DFT results

monoclinic indium gallium zinc oxide in P2/m, no. 10, Rh at the Ga position (Rh_Ga), Ga and Zn ordered in rows, charge 0, spin 1, about Cs symmetry, nucleus: Zn with 4 O at 1.97 to 1.99 Å, 3.36 Å from the atom with the most spin, mean of 2 alike
functional: HSE06 hybrid DFT
remark: the isotropic part lacks core polarization
isotropic hyperfine coupling constant of ⁶⁷Zn: 1.92 MHz
⁶⁷Zn anisotropic hyperfine constant b (A∥ = a + 2b): 0.50 MHz

α-cristobalite SiO2(101) with 4.9 single silanols per nm², C atom (in a molecule with no bond to the surface; bonded to 2 H, C and Si) of intact adsorbed Si(nPr)(OMe)3, coverage 0.61 per nm²
functional: r²SCAN ΔSCF on r²SCAN+rVV10 geometries
remark: not checked against measurements
core-level C 1s binding-energy shift (relative to C bonded to 2 H, C and Si in gaseous Si(nPr)(OMe)3): 0.77 eV
initial-state part of the C 1s shift (relative to C bonded to 2 H, C and Si in gaseous Si(nPr)(OMe)3): 1.31 eV
final-state (screening) part of the C 1s shift (relative to C bonded to 2 H, C and Si in gaseous Si(nPr)(OMe)3): -0.54 eV